Simulation summary

ZnMg$_4$O$_5$ (C2/m, No. 12) was studied in HSE06, where its volume per atom equals 9.4 A^3/atom.
V$_2$HfO$_6$ (Pbcn, No. 60) was studied in r²SCAN+U, where its K$_0$ equals 185 GPa.
Within HSE06 with spin-orbit coupling where it matters, over all directions, Ga$_3$AgAs$_2$Se$_2$ (P$\bar{4}$m2, No. 115) is found to have an electron effective mass m* of 0.09 m_0.
Sc$_2$MgO$_4$ (Fd$\bar{3}$m, No. 227) was studied in r²SCAN+rVV10, where its pressure coefficient of the mean refractive index equals 0.28 10⁻³ per GPa, its stress-optical constant C$_{max}$ equals 3.40 per TPa, its maximum acousto-optic figure of merit M$_2$ for longitudinal waves equals 0.20 10⁻¹⁵ s³/kg and its maximum Brillouin figure of merit n⁷p²/(ρv) equals 33.9 10⁻⁹ m² s/kg.